At the r2SCAN+rVV10 level, one N2 molecule in amorphous HfSiO4 (at one cell's lowest site, centred 2.74 Å from the nearest atom of the undisturbed glass, closest contact N to O 2.69 Å, at rest) (remark: a learned potential made the glass) shows a Bader charge q_mol of the molecule of -0.03 e, an internuclear distance of the molecule's bond of 1.113 angstrom, a maximum host-atom displacement of 0.11 angstrom and a glass deformation energy E_def of 0.05 eV. According to r2SCAN+rVV10, a gain peak (mostly the skeletal bend at N bonded to two C and Hf) in the infrared difference spectrum (after less before, reacting groups only, field normal to the surface, 20 cm-1 line width) of the step Ge-H* + Hf(NEtMe)4 → Ge-Hf(NEtMe)3* + HNEtMe on H/Ge(100)-(2×1) at 1 ML coverage (one H on each dimerized Ge) (1.3 nm² cell) (remark: the product may have lower forms) has a harmonic frequency of 1147 cm-1.